compound; space group; system; theory; remark; result
FeAgCu2; I-4m2; -; LDA; -; "uniaxial magnetocrystalline anisotropy constant K_u (positive for easy axis) 2.022 MJ/m³; m_L (most magnetic element) 0.082 Bohr magnetons; Voigt-Reuss-Hill Poisson ratio ν_VRH 0.365; longitudinal wave velocity of the polycrystalline aggregate 4.963 km s⁻¹; aggregate shear-wave velocity V_S 2.287 km s⁻¹; Debye temperature Θ_D from the average sound velocity 332.1 K"
SrNi2Sb2; I4/mmm, No. 139; -; PBEsol; -; volume per atom 21 Å³/atom
Ca3Hg2As4; C2/m, No. 12; on the lattice of Ca3Zn2As4; PBEsol; -; K_0 68 GPa
Ti4AlC2O; P-6m2, No. 187; on the lattice of Ti4GaC2O; HSE06; -; "mean density of states in a window of roughly ±0.2 eV centred on E_F 0.264 states/eV per atom; shear modulus (VRH average) 150.4 GPa; aggregate Young's modulus Y (VRH) 358.4 GPa; elastic tensor component C11 410.6 GPa; elastic tensor component C12 79.65 GPa; elastic tensor component C13 92.32 GPa"
BaMgMnO4; I4mm, No. 107; -; HSE06; -; highest spin moment of any atom 2.876 Bohr magnetons
Pt2TaTe6; C2/m, No. 12; -; PET-OMat-S (machine-learned potential); doubtful: it includes the strain energy of another functional's geometry; enthalpy of formation -0.3 eV atom⁻¹
CaAu4In2; I4/mmm; -3% biaxial strain in the (100) plane, other dimensions held; HSE06; -; calculated E_gap 0.0 eV
C16H22Br6F2N2Si; P-1, No. 2; -; LDA; -; electron effective mass m* 2.42 m_e